* La<sub>4</sub>YIn<sub>5</sub>(110) surface in P4/mmm, 10.8 Å slab: DFT (PBEsol) surface energy σ 0.89 J m-2
* Mn<sub>2</sub>FeGa(110) surface in Fm-3m, 8.2 Å slab: HSE06 hybrid DFT net magnetization 2.51 μB/atom
* YPdAl5 in P4/mmm, neutral Pd vacancy, 28-atom cell: HSE06 hybrid DFT DOS near E<sub>F</sub> (about ±0.4 eV) 0.264 states/eV per atom
* TiRh<sub>3</sub> in Pm-3m, substitutional germanium impurity at the titanium site, 1-in-8 replacement: r2SCAN meta-GGA DOS near E<sub>F</sub> (about ±0.4 eV) 0.798 states/eV per atom
* LaY<sub>2</sub>ScP<sub>4</sub> in P2/m, neutral scandium-site vacancy, 32-atom simulation cell, with respect to the elemental phases: HSE06 hybrid DFT (remark: doubtful: it includes the strain energy of another functional's geometry) E<sub>form</sub> 7.49 eV
* TiNbFe<sub>4</sub> in F-43m, substitutional copper impurity at the iron site, 1-in-16 replacement: r2SCAN meta-GGA (remark: doubtful) substitutional energy 0.63 eV
* Cu<sub>3</sub>SiTe<sub>4</sub> in I-42m: mBEEF DOS near E<sub>F</sub> (about ±0.4 eV) 0.447 states/eV per atom
* Ta<sub>2</sub>W(001) surface in I4/mmm, 14.6 Å slab: mBEEF (remark: doubtful: it includes the strain energy of another functional's geometry) surface energy σ 2.77 J m-2
* TiRuSi(100) surface in Pnma, 9.0 Å slab: HSE06 hybrid DFT E<sub>vac</sub> − E<sub>F</sub> 4.76 eV
* 1T-VS<sub>2</sub>, substitutional aluminum impurity at the vanadium site, 11.1% Al-doped: AM05 DOS near E<sub>F</sub> (about ±0.4 eV) 0.637 states/eV per atom, spin polarisation in the vicinity of the Fermi level 13.71 %, net spin magnetization integrated over the cell 4 Bohr magnetons, largest on-site spin moment 0.515 Bohr magnetons
* D022 NbPd<sub>3</sub>, substitutional lithium impurity at the palladium site (site 1 of 2), 6.67% Li-doped: r2SCAN+SOC DOS near E<sub>F</sub> (about ±0.4 eV) 0.504 states/eV per atom
* MgCdTe<sub>2</sub>(010) surface in C2/m, 4.2 Å slab: HSE06 hybrid DFT calculated direct band gap 1.895 eV
* CrZn<sub>4</sub> in I4/m: HSE12s calculated bandgap 0.00 eV
* Ag<sub>3</sub>Cu<sub>2</sub> in P4mm: EAM (force field) (remark: without LO-TO splitting) ω<sub>max</sub>(Γ) 238 cm⁻¹
* GdNi<sub>4</sub>Si in Cmmm: MACE-MPA-0 (machine-learned potential) K<sub>0</sub> 154 GPa
* AgAuAl<sub>2</sub>STe<sub>3</sub> in P1: PET-OMAD-S+D3(BJ) (machine-learned potential) mean atomic volume 25.5 Å³/atom
* tetragonal B₂CCo₂Tm in I4/mmm, No. 139: MS-PBEl DOS near E<sub>F</sub> (about ±0.2 eV) 1.255 states/eV per atom, spin polarisation in the vicinity of the Fermi level -79.28 %, largest on-site spin moment 1.620 Bohr magnetons
* SbAsTe<sub>3</sub> in Pnma, freestanding sheet, layer count 2: HSE06+D3 calculated bandgap 1.02 eV
* Y<sub>6</sub>RuGa<sub>2</sub>(10-10) surface in P-62m, 20.0 Å slab: r2SCAN meta-GGA surface energy σ 1.08 J m-2
* Ga<sub>2</sub>Te<sub>3</sub> in Cm, neutral tellurium-site vacancy (2-fold site), simulation box of 35 atoms: PBE0-1/3 calculated maximum bandgap in the neighbourhood of the Fermi energy 2.227 eV, calculated energy of the lowest unoccupied state relative to the highest occupied state 2.227 eV [measured: undoped Ga2Te3 (defect zincblende, F-43m): band gap 1.35 eV]
* mitrofanovite Pt<sub>3</sub>Te<sub>4</sub> in R-3m: DFT (PBEsol) DOS near E<sub>F</sub> (about ±0.4 eV) 0.334 states/eV per atom
* Ti<sub>6</sub>C<sub>2</sub>O in P4<sub>2</sub>/mnm, substitutional boron impurity at the carbon site, 25% B-doped: OFR2 DOS near E<sub>F</sub> (about ±0.4 eV) 0.597 states/eV per atom
* Sc2MnGe2 in P4/mbm, (100) surface, 13.0 Å film: r2SCAN+rVV10 (remark: not the ground state) DOS near E<sub>F</sub> (about ±0.2 eV) 0.511 states/eV per atom, spin polarisation in the vicinity of the Fermi level 1.40 %, largest on-site spin moment 4.207 Bohr magnetons
* MgZr<sub>2</sub>As<sub>2</sub>(101) surface in P4/mbm, 12.8 Å slab: HSE06 hybrid DFT calculated bandgap 0.00 eV